First-principles data

| formula | symmetry | functional | bulk modulus B0 [GPa] |
|---|---|---|---|
| Ga5PAs2Sb2 | I-4m2 | PET-OMAD-S+D3(BJ) (machine-learned potential) | 65 |